Calculated properties

- formation of H2O and Ge(OH)4 from H2O2 and GeH(OH)3 in aqueous solution, undissociated solutes at 1 mol L⁻¹ in pure water, no explicit solvent molecules: PBE0-D3(BJ)/SMD//B3LYP-D4 (remark: checked against only a few measurements) reaction free energy at 25 °C -368.6 kJ/mol
- amorphous gallium zinc oxide (Ga:Zn = 1:1 in atomic ratio) with interstitial oxygen, at a site where it rests at charge 0 as a peroxide ion, with O bonded to Zn at 1.99 Å, Ga at 2.01 Å, and O bonded to Ga at 1.89 Å: DFT-HSE06 (remark: a learned potential made the glass; not checked against measurements, and a related check on crystals missed; the RPA puts such levels lower in energy; one site in one model; includes a lasting rearrangement of the glass) charge-state transition level (2−/0) under the CBM 1.35 eV
- cyclo-C(CH2CH3)(Si)CHCHCHCH adsorbed on the Ni/Si-terminated NiSi(111) surface: r2SCAN+rVV10//rev-vdW-DF2 (remark: the same calculation in rev-vdW-DF2 missed its lab check) E_form (ref. CH4(g), SiH4(g), H2(g)) 5.93 eV
- the reaction CH3CCHCCH* → CH2CCHCCH* + H* on Al/Ir-terminated IrAl(110): harmonic transition-state theory on RPBE//rev-vdW-DF2 200 °C forward rate constant, log10(k/s⁻¹) 1.7, 300 °C forward rate constant, log10(k/s⁻¹) 3.4, 400 °C forward rate constant, log10(k/s⁻¹) 4.7, log₁₀(k_−1/s⁻¹), reverse step, per site with θ = 1 for each reacting adsorbate, T = 300 °C 5.4